Relaxed structures from a DFT study of these cases:
- an O vacancy with added 2 H near the interface of amorphous SiO2 on monolayer MoS2
- an O vacancy near the interface of amorphous SiO2 on monolayer MoS2

They can include metastable forms and reference structures, such as a clean host or a free molecule. Learned potentials proposed many of the starting structures, and made any amorphous part.

A periodic cell (H10Mo16O85S32Si41), relaxed in r2SCAN+rVV10:
184
Lattice="12.6898 0 0 0 10.9897 0 0 0 22.2049" pbc="T T T"
S 1.008 0.047 1.597
S 4.182 0.05 1.589
S 7.358 0.046 1.594
S 10.531 0.043 1.597
S 2.595 2.801 1.587
S 5.774 2.797 1.586
S 8.948 2.789 1.591
S 12.115 2.793 1.588
S 1.011 5.549 1.59
S 4.183 5.543 1.591
S 7.353 5.536 1.593
S 10.531 5.544 1.585
S 2.601 8.294 1.613
S 5.771 8.294 1.588
S 8.948 8.303 1.592
S 12.106 8.291 1.604
Mo 1.014 1.881 3.146
Mo 4.185 1.885 3.139
Mo 7.357 1.879 3.146
Mo 2.598 4.63 3.148
Mo 5.768 4.625 3.147
Mo 8.947 4.624 3.142
Mo 12.115 4.628 3.142
Mo 4.191 7.371 3.149
Mo 7.362 7.376 3.137
Mo 10.524 7.373 3.149
Mo 5.769 10.127 3.15
Mo 10.534 1.876 3.151
Mo 1.006 7.374 3.155
Mo 2.599 10.132 3.156
Mo 8.942 10.121 3.156
Mo 12.115 10.121 3.159
S 10.526 0.045 4.712
S 1.012 0.056 4.714
S 4.185 0.067 4.699
S 7.354 0.052 4.71
S 2.601 2.797 4.701
S 5.77 2.795 4.703
S 8.944 2.794 4.703
S 12.123 2.802 4.697
S 1.006 5.541 4.708
S 4.185 5.542 4.707
S 7.36 5.543 4.699
S 10.526 5.538 4.694
S 2.6 8.292 4.706
S 5.782 8.286 4.695
S 8.935 8.283 4.703
S 12.108 8.285 4.715
H 4.577 8.614 7.071
H 11.199 1.544 7.155
H 11.806 6.773 7.375
O 4.489 9.52 7.38
H 8.379 1.929 7.469
O 10.724 3.964 7.67
H 10.121 8.237 7.705
O 9.602 9.06 7.732
H 1.054 2.914 7.772
O 10.93 6.636 7.75
O 7.112 9.81 7.943
Si 10.489 2.408 8.108
O 8.927 2.002 8.254
Si 5.591 10.056 8.439
Si 10.71 5.271 8.627
O 5.276 0.631 8.661
Si 8.332 9.062 8.718
O 3.089 2.062 8.95
Si 1.518 2.382 9.063
O 7.884 7.568 9.152
O 9.24 5.351 9.283
O 0.716 0.995 9.431
Si 4.567 1.779 9.535
O 5.491 3.093 9.454
O 6.518 5.412 9.509
O 11.153 2.286 9.598
O 11.914 5.165 9.693
Si 7.928 6.127 9.838
O 5.491 9.268 9.844
O 8.632 9.834 10.102
O 3.958 5.045 10.248
Si 12.02 1.101 10.28
O 1.188 3.456 10.254
Si 5.465 4.471 10.287
O 11.1 10.756 10.311
O 1.58 6.045 10.4
Si 0.492 4.865 10.637
O 3.676 7.58 10.655
Si 3.067 6.147 11.014
Si 4.494 8.89 11.038
Si 9.625 10.697 10.998
O 9.035 1.218 11.136
O 4.468 1.454 11.117
O 3.422 10.078 11.277
O 8.014 6.063 11.458
O 12.439 1.451 11.813
O 5.789 4.34 11.876
O 10.479 5.965 11.984
Si 3.717 0.442 12.122
O 9.079 3.644 12.18
O 0.1 4.955 12.226
O 6.924 2.121 12.44
Si 8.546 2.124 12.378
Si 9.073 5.265 12.375
O 5.41 8.693 12.365
O 0.681 10.036 12.412
O 9.701 10.078 12.508
O 2.318 1.1 12.581
O 3.043 5.935 12.63
O 12.475 7.57 12.707
Si 0.777 0.636 12.754
Si 11.822 6.101 12.87
Si 5.999 3.282 13.07
O 4.703 0.019 13.342
Si 0.629 8.754 13.396
Si 5.749 9.777 13.531
O 7.265 10.303 13.473
O 9.023 1.308 13.719
O 4.603 2.759 13.712
O 2.15 8.215 13.651
Si 8.819 10.672 13.748
O 8.831 5.546 13.938
Si 2.712 6.73 14.001
O 0.343 0.868 14.289
O 6.808 3.919 14.333
O 11.374 5.952 14.426
O 12.668 9.284 14.799
O 1.535 6.008 14.878
O 4.08 6.819 14.881
O 5.538 9.054 14.949
Si 9.88 6.003 15.071
O 9.309 10.046 15.137
Si 4.011 2.853 15.223
O 2.758 3.838 15.213
O 9.304 7.44 15.528
Si 0.198 10.752 15.466
O 3.534 1.402 15.733
Si 4.772 7.936 15.823
Si 6.711 3.686 15.933
Si 1.737 4.822 15.969
O 5.134 3.452 16.241
Si 9.214 8.879 16.244
O 9.904 4.978 16.322
O 1.566 10.721 16.324
O 11.699 0.252 16.405
O 7.531 2.352 16.388
O 0.44 3.945 16.435
O 3.614 8.679 16.679
O 7.337 4.916 16.794
Si 2.596 0.823 16.912
O 5.866 7.363 16.895
O 7.826 9.099 17.08
O 10.505 8.921 17.202
O 2.369 5.447 17.332
O 9.535 1.088 17.537
Si 8.811 4.894 17.516
O 1.796 2.021 17.64
Si 11.101 0.832 17.782
Si 8.3 2.08 17.801
Si 0.535 3.039 17.804
Si 6.623 8.386 17.928
O 3.53 0.05 17.978
O 11.885 2.209 18.14
Si 3.8 9.447 18.096
O 8.899 3.5 18.331
O 9.118 6.126 18.489
O 5.398 9.332 18.488
H 6.728 0.765 18.744
O 12.627 8.504 18.734
Si 11.116 9.092 18.688
O 7.289 1.522 18.932
Si 2.042 5.231 18.923
O 0.908 4.055 19.01
O 11.234 10.7 18.957
O 2.693 8.826 19.093
O 7.35 7.8 19.25
H 3.914 4.115 19.432
O 1.467 6.571 19.588
Si 8.837 7.237 19.634
Si 1.281 8.174 19.597
O 3.388 4.857 19.739
O 10.046 8.332 19.657
O 8.819 6.614 21.118
O 0.959 8.744 21.073
H 8.065 6.087 21.4
H 1.661 8.703 21.733

A periodic cell (H10Mo16O85S32Si41), relaxed in r2SCAN+rVV10:
184
Lattice="12.6898 0 0 0 10.9897 0 0 0 22.2049" pbc="T T T"
S 2.45 2.672 1.548
S 5.631 2.667 1.546
S 8.804 2.659 1.549
S 11.972 2.663 1.548
S 10.39 5.411 1.549
S 4.037 10.909 1.546
S 0.868 5.415 1.553
S 4.039 5.411 1.552
S 7.214 5.409 1.551
S 2.461 8.158 1.577
S 5.629 8.16 1.553
S 8.804 8.171 1.559
S 11.965 8.155 1.56
S 0.864 10.91 1.556
S 7.213 10.906 1.552
S 10.386 10.902 1.553
Mo 7.215 1.749 3.106
Mo 10.389 1.747 3.109
Mo 0.868 1.751 3.108
Mo 4.041 1.754 3.097
Mo 2.455 4.499 3.111
Mo 5.626 4.495 3.106
Mo 8.804 4.491 3.103
Mo 11.973 4.494 3.105
Mo 0.864 7.241 3.116
Mo 4.047 7.237 3.113
Mo 7.222 7.243 3.104
Mo 10.382 7.241 3.111
Mo 2.455 10.001 3.114
Mo 5.625 9.997 3.108
Mo 8.797 9.99 3.114
Mo 11.972 9.989 3.112
S 2.458 2.664 4.662
S 5.626 2.664 4.662
S 8.802 2.662 4.665
S 11.974 2.667 4.663
S 0.864 5.409 4.671
S 4.044 5.408 4.669
S 7.218 5.409 4.66
S 10.382 5.403 4.656
S 2.457 8.163 4.668
S 5.637 8.156 4.654
S 8.796 8.156 4.67
S 11.968 8.156 4.672
S 0.866 10.913 4.672
S 4.038 10.926 4.656
S 7.208 10.912 4.668
S 10.382 10.902 4.658
H 4.878 8.757 6.905
H 11.685 6.713 7.087
H 10.489 0.432 7.433
O 10.838 1.33 7.362
O 4.644 9.57 7.365
O 10.899 6.649 7.641
H 1.115 2.986 7.743
O 10.768 3.951 7.721
H 10.22 8.39 7.682
O 9.705 9.211 7.772
O 7.226 9.941 8.017
Si 10.333 2.507 8.355
Si 5.679 10.137 8.467
H 8.883 2.453 8.594
Si 10.752 5.325 8.589
O 5.306 0.695 8.705
Si 8.422 9.132 8.756
O 3.124 2.136 8.973
Si 1.553 2.478 9.05
O 7.97 7.619 9.095
O 9.292 5.396 9.279
O 0.726 1.118 9.45
O 5.535 3.16 9.475
O 6.563 5.481 9.503
Si 4.599 1.853 9.562
O 11.972 5.314 9.645
O 11.157 2.438 9.774
Si 7.981 6.188 9.816
O 5.567 9.334 9.863
O 1.223 3.573 10.219
O 8.745 9.823 10.176
Si 12.067 1.228 10.348
Si 5.51 4.545 10.297
O 4.004 5.117 10.261
O 1.637 6.154 10.399
O 11.153 10.873 10.36
Si 0.533 4.983 10.604
O 3.753 7.649 10.686
Si 3.119 6.224 11.027
O 4.503 1.541 11.148
Si 4.569 8.961 11.058
Si 9.693 10.75 11.063
O 9.023 1.246 11.155
O 3.497 10.149 11.301
O 8.056 6.145 11.435
O 12.521 1.541 11.875
O 5.842 4.415 11.886
O 10.511 6.027 11.965
Si 3.782 0.511 12.154
O 9.092 3.708 12.161
O 0.137 5.05 12.193
Si 8.565 2.188 12.39
Si 9.103 5.333 12.357
O 5.486 8.764 12.384
O 0.73 10.108 12.444
O 6.946 2.182 12.46
O 2.387 1.153 12.64
O 3.081 5.993 12.641
O 9.787 10.161 12.578
O 12.496 7.654 12.706
Si 0.843 0.702 12.806
Si 11.853 6.178 12.851
Si 6.029 3.355 13.084
O 4.778 0.089 13.366
Si 0.665 8.817 13.413
O 7.331 10.368 13.504
Si 5.814 9.841 13.557
O 9.064 1.396 13.737
O 4.632 2.836 13.726
O 2.181 8.265 13.664
Si 8.874 10.758 13.797
O 8.858 5.622 13.917
Si 2.748 6.783 14.015
O 0.403 0.923 14.341
O 6.846 3.98 14.348
O 11.404 6.02 14.406
O 0.021 9.337 14.824
O 1.572 6.059 14.893
O 4.118 6.881 14.892
O 5.591 9.108 14.969
Si 9.909 6.079 15.05
Si 4.048 2.908 15.241
O 2.798 3.896 15.246
O 9.348 10.142 15.195
O 9.342 7.522 15.504
Si 0.246 10.798 15.505
O 3.57 1.454 15.744
Si 4.813 7.993 15.837
Si 6.752 3.739 15.947
Si 1.772 4.881 15.993
O 5.178 3.494 16.258
O 9.932 5.049 16.295
Si 9.245 8.939 16.265
O 11.741 0.29 16.441
O 7.585 2.413 16.401
O 1.61 10.765 16.368
O 0.479 3.998 16.462
O 3.657 8.742 16.689
O 7.372 4.974 16.803
Si 2.644 0.877 16.935
O 5.898 7.41 16.912
O 7.855 9.143 17.099
O 10.528 8.96 17.231
O 2.398 5.516 17.354
Si 8.857 4.964 17.503
O 9.582 1.149 17.567
O 1.848 2.079 17.661
Si 11.146 0.879 17.816
Si 8.355 2.154 17.818
Si 0.583 3.091 17.83
O 3.585 0.108 17.997
Si 6.655 8.428 17.951
Si 3.837 9.501 18.112
O 11.938 2.252 18.171
O 8.964 3.578 18.326
O 9.169 6.21 18.456
O 5.431 9.371 18.515
O 12.658 8.546 18.73
Si 11.147 9.135 18.712
H 6.781 0.859 18.786
Si 2.081 5.292 18.947
O 7.341 1.621 18.958
O 0.954 4.109 19.035
O 11.265 10.742 18.987
O 2.719 8.883 19.098
O 7.386 7.842 19.271
H 3.95 4.169 19.456
O 1.506 6.628 19.617
Si 8.877 7.277 19.638
Si 1.308 8.23 19.605
O 10.083 8.375 19.69
O 3.432 4.92 19.754
O 8.856 6.594 21.096
O 0.961 8.819 21.066
H 8.091 6.077 21.363
H 1.631 8.732 21.755

A periodic cell (H10Mo16O85S32Si41), relaxed in r2SCAN+rVV10:
184
Lattice="12.6898 0 0 0 10.9897 0 0 0 22.2049" pbc="T T T"
S 2.396 2.704 1.572
S 5.577 2.699 1.569
S 8.75 2.691 1.572
S 11.918 2.696 1.572
S 0.815 5.448 1.577
S 3.985 5.444 1.576
S 7.161 5.441 1.573
S 10.337 5.443 1.573
S 2.408 8.19 1.603
S 5.575 8.193 1.576
S 8.75 8.204 1.581
S 11.912 8.188 1.583
S 0.811 10.942 1.579
S 3.983 10.941 1.57
S 7.159 10.939 1.575
S 10.332 10.935 1.576
Mo 0.814 1.784 3.132
Mo 3.987 1.787 3.121
Mo 7.161 1.782 3.13
Mo 10.335 1.779 3.133
Mo 2.401 4.531 3.135
Mo 5.573 4.527 3.13
Mo 8.75 4.523 3.126
Mo 11.919 4.526 3.13
Mo 0.81 7.274 3.14
Mo 3.994 7.27 3.137
Mo 7.168 7.276 3.127
Mo 10.328 7.274 3.134
Mo 2.401 10.034 3.138
Mo 5.571 10.03 3.131
Mo 8.743 10.023 3.137
Mo 11.918 10.022 3.135
S 2.404 2.696 4.686
S 5.573 2.697 4.686
S 8.749 2.695 4.689
S 11.92 2.699 4.686
S 0.81 5.441 4.695
S 3.99 5.44 4.693
S 7.164 5.441 4.683
S 10.328 5.436 4.679
S 2.404 8.195 4.693
S 5.584 8.188 4.677
S 8.742 8.188 4.693
S 11.913 8.189 4.695
S 0.812 10.946 4.696
S 7.155 10.944 4.691
S 10.328 10.934 4.681
S 3.985 10.958 4.68
H 4.852 8.779 6.927
H 11.682 6.733 7.122
O 10.828 1.343 7.384
O 4.626 9.593 7.388
H 10.477 0.446 7.455
O 10.756 3.965 7.742
O 10.888 6.663 7.663
H 10.205 8.403 7.699
H 1.103 3 7.766
O 9.692 9.224 7.79
O 7.212 9.953 8.036
Si 10.321 2.521 8.376
Si 5.667 10.152 8.488
H 8.872 2.466 8.613
Si 10.741 5.338 8.611
O 5.299 0.711 8.731
Si 8.409 9.145 8.773
O 3.112 2.149 8.994
Si 1.541 2.491 9.072
O 7.96 7.632 9.114
O 9.28 5.409 9.3
O 0.714 1.132 9.472
O 5.522 3.178 9.495
O 6.551 5.497 9.523
Si 4.588 1.87 9.584
O 11.96 5.326 9.666
O 11.145 2.452 9.794
Si 7.97 6.203 9.836
O 5.555 9.345 9.883
O 1.212 3.587 10.242
O 8.732 9.838 10.194
Si 5.498 4.562 10.317
O 3.992 5.135 10.28
Si 12.054 1.242 10.369
O 1.623 6.168 10.419
O 11.14 10.887 10.38
Si 0.522 4.996 10.625
O 3.735 7.667 10.707
Si 3.105 6.24 11.047
Si 4.555 8.977 11.078
Si 9.68 10.764 11.081
O 9.01 1.26 11.173
O 4.49 1.56 11.17
O 3.485 10.168 11.318
O 8.045 6.159 11.456
O 12.507 1.555 11.896
O 5.829 4.431 11.907
O 10.499 6.041 11.986
Si 3.769 0.528 12.175
O 9.08 3.723 12.18
O 0.125 5.063 12.214
Si 8.552 2.203 12.409
Si 9.091 5.347 12.377
O 5.471 8.779 12.404
O 6.933 2.197 12.479
O 0.718 10.122 12.464
O 9.772 10.175 12.596
O 2.373 1.169 12.66
O 3.068 6.008 12.661
O 12.484 7.668 12.726
Si 0.83 0.716 12.826
Si 11.841 6.192 12.872
Si 6.017 3.37 13.104
O 4.764 0.104 13.387
Si 0.653 8.832 13.433
O 7.316 10.382 13.522
Si 5.8 9.856 13.577
O 4.62 2.85 13.746
O 2.169 8.28 13.684
O 9.051 1.41 13.756
Si 8.86 10.772 13.816
O 8.847 5.634 13.938
Si 2.735 6.798 14.035
O 0.39 0.938 14.361
O 6.833 3.995 14.368
O 11.392 6.035 14.427
O 0.009 9.351 14.844
O 1.56 6.074 14.913
O 4.105 6.895 14.911
O 5.578 9.123 14.989
Si 9.897 6.094 15.071
O 9.333 10.157 15.214
Si 4.036 2.923 15.261
O 2.787 3.912 15.267
O 9.328 7.537 15.523
Si 0.233 10.812 15.525
O 3.556 1.469 15.764
Si 4.799 8.008 15.857
Si 6.74 3.753 15.967
Si 1.76 4.896 16.013
O 5.166 3.508 16.279
O 9.921 5.065 16.317
Si 9.231 8.954 16.284
O 7.573 2.427 16.421
O 1.597 10.779 16.388
O 11.728 0.305 16.461
O 0.467 4.013 16.481
O 3.643 8.756 16.709
O 7.36 4.989 16.823
O 5.884 7.425 16.932
Si 2.631 0.892 16.955
O 7.84 9.158 17.118
O 10.513 8.975 17.25
O 2.385 5.531 17.375
Si 8.844 4.979 17.523
O 9.569 1.163 17.588
O 1.835 2.094 17.682
Si 11.133 0.893 17.835
Si 8.343 2.168 17.838
Si 0.57 3.105 17.85
O 3.572 0.123 18.017
Si 6.641 8.444 17.971
Si 3.823 9.516 18.133
O 11.926 2.266 18.19
O 8.953 3.592 18.346
O 9.155 6.223 18.479
O 5.417 9.385 18.535
O 12.645 8.558 18.745
Si 11.134 9.149 18.73
H 6.769 0.874 18.805
O 7.328 1.636 18.977
Si 2.067 5.307 18.967
O 11.253 10.756 19.006
O 0.941 4.123 19.055
O 2.703 8.899 19.119
O 7.373 7.858 19.29
H 3.936 4.184 19.479
O 1.492 6.643 19.637
Si 1.292 8.245 19.623
Si 8.863 7.293 19.659
O 10.07 8.389 19.709
O 3.419 4.936 19.775
O 8.84 6.613 21.119
O 0.939 8.834 21.082
H 8.07 6.103 21.387
H 1.602 8.742 21.777

A periodic cell (H10Mo16O85S32Si41), relaxed in r2SCAN+rVV10:
184
Lattice="12.6898 0 0 0 10.9897 0 0 0 22.2049" pbc="T T T"
S 5.599 2.696 1.548
S 8.772 2.688 1.548
S 11.94 2.694 1.549
S 7.182 5.437 1.548
S 10.361 5.439 1.547
S 4.008 10.941 1.549
S 2.419 2.702 1.554
S 0.837 5.446 1.552
S 4.008 5.442 1.553
S 2.433 8.189 1.578
S 5.597 8.192 1.552
S 8.774 8.201 1.552
S 11.936 8.187 1.555
S 0.835 10.941 1.555
S 7.183 10.937 1.552
S 10.355 10.934 1.552
Mo 0.833 1.781 3.109
Mo 4.012 1.784 3.102
Mo 7.184 1.779 3.108
Mo 10.357 1.777 3.11
Mo 2.423 4.534 3.112
Mo 5.595 4.525 3.107
Mo 8.773 4.521 3.1
Mo 11.942 4.524 3.107
Mo 0.834 7.273 3.113
Mo 4.017 7.268 3.114
Mo 7.192 7.273 3.099
Mo 10.352 7.27 3.106
Mo 2.425 10.033 3.115
Mo 5.595 10.028 3.109
Mo 8.768 10.02 3.112
Mo 11.941 10.021 3.11
S 2.423 2.696 4.662
S 5.598 2.695 4.664
S 8.771 2.694 4.665
S 11.939 2.697 4.666
S 0.831 5.444 4.671
S 4.014 5.44 4.67
S 7.188 5.44 4.658
S 10.35 5.436 4.654
S 2.426 8.194 4.669
S 5.61 8.185 4.653
S 8.767 8.182 4.663
S 11.936 8.189 4.666
S 0.834 10.942 4.671
S 7.181 10.94 4.669
S 10.353 10.933 4.66
S 4.009 10.954 4.658
H 4.927 8.784 6.927
H 1.495 3.154 7.002
H 11.818 6.854 7.187
O 4.616 9.588 7.356
H 10.337 0.522 7.5
O 10.731 1.401 7.454
O 10.951 6.727 7.587
H 10.07 8.431 7.61
O 10.665 4.023 7.72
O 9.52 9.23 7.678
O 1.095 3.542 7.791
O 7.131 10.127 8.131
Si 10.231 2.612 8.413
Si 10.765 5.415 8.548
Si 5.55 10.242 8.5
O 5.004 0.761 8.692
H 8.781 2.57 8.657
Si 8.314 9.205 8.759
O 7.797 7.71 9.108
O 3.033 2.497 9.236
Si 1.46 2.906 9.245
O 9.316 5.59 9.241
O 0.682 1.468 9.494
O 6.617 5.45 9.516
O 5.582 3.126 9.595
O 11.996 5.356 9.584
Si 4.488 1.943 9.661
Si 7.971 6.276 9.813
O 11.042 2.572 9.85
O 5.446 9.442 9.895
O 8.805 9.814 10.167
O 4.081 5.128 10.301
O 1.692 6.033 10.313
O 11.163 10.986 10.336
Si 12.014 1.385 10.373
Si 5.578 4.546 10.355
Si 0.573 4.854 10.471
O 3.705 7.66 10.689
Si 3.128 6.205 11.016
Si 9.711 10.782 11.048
O 8.978 1.246 11.143
Si 4.495 8.98 11.094
O 4.443 1.515 11.218
O 8.082 6.216 11.432
O 3.401 10.13 11.406
O 12.495 1.599 11.912
O 10.541 5.96 11.911
O 5.903 4.457 11.951
O 9.032 3.716 12.13
O 0.175 4.96 12.083
Si 3.729 0.496 12.235
Si 9.107 5.341 12.326
Si 8.532 2.19 12.383
O 5.461 8.769 12.383
O 0.661 10.102 12.445
O 6.916 2.169 12.481
O 3.041 5.984 12.628
O 9.815 10.19 12.562
O 2.334 1.14 12.73
O 12.532 7.586 12.667
Si 0.778 0.694 12.83
Si 11.902 6.09 12.768
Si 6.051 3.367 13.129
O 4.768 0.081 13.414
Si 0.64 8.787 13.393
O 7.34 10.35 13.489
Si 5.817 9.833 13.561
O 9.052 1.4 13.725
O 2.166 8.263 13.66
O 4.643 2.873 13.764
Si 8.883 10.758 13.784
O 8.887 5.631 13.891
Si 2.731 6.777 14.004
O 11.455 5.922 14.33
O 0.297 0.893 14.353
O 6.894 3.952 14.392
O 12.688 9.291 14.816
O 1.572 6.045 14.897
O 4.118 6.862 14.855
Si 9.976 6.054 15.003
O 5.614 9.078 14.965
O 9.368 10.137 15.179
Si 4.074 2.924 15.286
O 2.813 3.895 15.302
O 9.468 7.519 15.458
Si 0.24 10.748 15.507
O 3.62 1.458 15.774
Si 4.819 7.958 15.813
Si 6.787 3.728 15.991
Si 1.77 4.884 16.015
Si 9.281 8.918 16.238
O 5.207 3.515 16.298
O 9.98 5.037 16.26
O 1.659 10.733 16.278
O 11.794 0.226 16.515
O 7.596 2.392 16.458
O 0.488 3.985 16.487
O 3.661 8.7 16.666
O 7.428 4.963 16.83
Si 2.66 0.838 16.915
O 5.897 7.355 16.884
O 7.865 9.073 17.039
O 10.52 8.966 17.257
O 2.38 5.544 17.372
Si 8.93 4.955 17.489
O 9.611 1.12 17.581
O 1.837 2.018 17.647
Si 0.602 3.058 17.842
Si 11.171 0.851 17.858
Si 8.409 2.15 17.852
Si 6.669 8.376 17.909
O 3.577 0.053 17.987
Si 3.847 9.448 18.093
O 11.952 2.233 18.199
O 9.056 3.571 18.316
O 9.249 6.201 18.441
O 5.446 9.319 18.482
O 12.665 8.529 18.728
Si 11.153 9.121 18.733
H 6.86 0.888 18.892
O 7.423 1.653 19.034
Si 2.086 5.286 18.964
O 11.271 10.723 19.04
O 1.004 4.062 19.05
O 2.735 8.816 19.081
O 7.409 7.795 19.227
H 4.006 4.231 19.428
Si 8.9 7.249 19.624
Si 1.311 8.206 19.606
O 1.475 6.598 19.654
O 10.096 8.355 19.713
O 3.459 4.95 19.752
O 8.845 6.559 21.079
O 0.977 8.833 21.054
H 8.061 6.065 21.334
H 1.644 8.745 21.746

A periodic cell (H10Mo16O85S32Si41), relaxed in r2SCAN+rVV10:
184
Lattice="12.6898 0 0 0 10.9897 0 0 0 22.2049" pbc="T T T"
S 7.287 0.05 1.601
S 10.46 0.047 1.605
S 0.937 0.05 1.605
S 4.11 0.053 1.597
S 2.523 2.805 1.595
S 5.702 2.8 1.594
S 8.877 2.792 1.599
S 12.044 2.797 1.595
S 4.111 5.546 1.598
S 7.283 5.54 1.598
S 10.461 5.548 1.593
S 0.94 5.553 1.598
S 2.531 8.297 1.623
S 5.699 8.298 1.596
S 8.877 8.307 1.599
S 12.036 8.295 1.61
Mo 4.114 1.888 3.147
Mo 8.876 4.628 3.149
Mo 7.292 7.379 3.144
Mo 0.942 1.885 3.154
Mo 7.286 1.882 3.153
Mo 10.463 1.88 3.159
Mo 2.526 4.634 3.156
Mo 5.697 4.629 3.154
Mo 12.044 4.632 3.15
Mo 0.935 7.378 3.163
Mo 4.12 7.374 3.158
Mo 10.453 7.377 3.156
Mo 2.528 10.136 3.165
Mo 5.698 10.13 3.158
Mo 8.871 10.125 3.164
Mo 12.043 10.125 3.167
S 10.454 0.049 4.72
S 0.941 0.059 4.722
S 4.114 0.07 4.708
S 7.282 0.056 4.718
S 2.53 2.8 4.709
S 5.698 2.799 4.711
S 8.873 2.799 4.71
S 12.051 2.805 4.704
S 0.935 5.545 4.716
S 4.115 5.544 4.714
S 7.289 5.547 4.705
S 10.454 5.542 4.702
S 2.529 8.296 4.716
S 5.712 8.289 4.701
S 8.864 8.287 4.71
S 12.037 8.29 4.723
H 4.602 8.631 7.069
H 11.19 1.542 7.168
H 11.829 6.782 7.375
O 4.504 9.53 7.394
H 8.368 2.001 7.5
O 10.746 3.971 7.675
O 10.953 6.644 7.75
H 10.14 8.243 7.703
O 9.619 9.064 7.728
H 1.071 2.924 7.775
O 7.13 9.817 7.947
Si 10.496 2.42 8.121
O 8.929 2.036 8.278
Si 5.611 10.066 8.448
Si 10.733 5.28 8.629
O 5.296 0.641 8.669
Si 8.352 9.069 8.718
O 3.107 2.071 8.95
Si 1.536 2.392 9.065
O 7.904 7.576 9.155
O 9.263 5.362 9.285
O 0.733 1.006 9.434
Si 4.584 1.789 9.539
O 5.508 3.103 9.455
O 6.542 5.419 9.51
O 11.168 2.295 9.606
O 11.937 5.176 9.696
Si 7.95 6.135 9.841
O 5.515 9.281 9.855
O 8.656 9.841 10.102
O 3.98 5.058 10.248
Si 12.039 1.111 10.285
O 1.209 3.466 10.256
Si 5.485 4.481 10.289
O 11.121 10.764 10.318
O 1.601 6.055 10.402
Si 0.513 4.875 10.64
O 3.695 7.593 10.659
Si 3.089 6.158 11.016
Si 4.514 8.901 11.045
Si 9.645 10.704 11.003
O 9.054 1.224 11.14
O 4.482 1.468 11.121
O 3.441 10.09 11.282
O 8.034 6.07 11.46
O 12.46 1.462 11.817
O 5.809 4.349 11.877
O 10.499 5.972 11.986
Si 3.736 0.455 12.127
O 9.1 3.651 12.184
O 0.122 4.965 12.229
O 6.943 2.129 12.443
Si 8.565 2.131 12.382
Si 9.093 5.272 12.378
O 5.425 8.702 12.375
O 0.701 10.045 12.416
O 9.716 10.083 12.512
O 2.337 1.11 12.59
O 3.065 5.943 12.632
O 12.494 7.58 12.706
Si 0.795 0.646 12.759
Si 11.843 6.11 12.872
Si 6.019 3.292 13.072
O 4.724 0.033 13.346
Si 0.649 8.762 13.397
Si 5.764 9.787 13.54
O 7.282 10.309 13.483
O 9.041 1.315 13.723
O 4.623 2.77 13.716
O 2.169 8.222 13.653
Si 8.836 10.68 13.753
O 8.852 5.555 13.941
Si 2.731 6.737 14.003
O 0.356 0.876 14.293
O 6.829 3.93 14.334
O 11.395 5.964 14.429
O 12.688 9.29 14.801
O 1.554 6.013 14.878
O 4.099 6.827 14.884
O 5.546 9.069 14.96
Si 9.901 6.013 15.074
O 9.33 10.055 15.142
Si 4.033 2.863 15.226
O 2.775 3.842 15.216
O 9.322 7.449 15.532
Si 0.22 10.758 15.469
O 3.564 1.411 15.741
Si 4.786 7.943 15.83
Si 6.732 3.698 15.934
Si 1.756 4.828 15.97
O 5.154 3.469 16.242
Si 9.23 8.887 16.248
O 9.927 4.989 16.325
O 1.595 10.726 16.316
O 11.728 0.253 16.418
O 7.55 2.363 16.389
O 0.459 3.952 16.439
O 3.626 8.677 16.691
O 7.36 4.927 16.794
Si 2.62 0.828 16.913
O 5.884 7.37 16.897
O 7.84 9.108 17.082
O 10.518 8.93 17.21
O 2.39 5.454 17.332
O 9.558 1.099 17.53
Si 8.833 4.903 17.518
O 1.814 2.024 17.639
Si 11.121 0.839 17.788
Si 8.322 2.088 17.8
Si 0.556 3.044 17.807
Si 6.639 8.393 17.931
O 3.548 0.055 17.982
O 11.905 2.216 18.146
Si 3.814 9.452 18.105
O 8.92 3.508 18.332
O 9.139 6.133 18.495
O 5.413 9.335 18.495
H 6.753 0.769 18.742
O 12.643 8.516 18.733
Si 11.131 9.101 18.694
O 7.314 1.526 18.931
Si 2.062 5.24 18.924
O 0.934 4.059 19.013
O 11.245 10.708 18.965
O 2.706 8.837 19.106
O 7.369 7.807 19.251
H 3.94 4.135 19.434
O 1.48 6.578 19.584
Si 8.855 7.243 19.639
Si 1.292 8.181 19.601
O 3.41 4.873 19.74
O 10.065 8.337 19.665
O 8.829 6.618 21.123
O 0.956 8.742 21.076
H 8.07 6.098 21.401
H 1.647 8.686 21.748
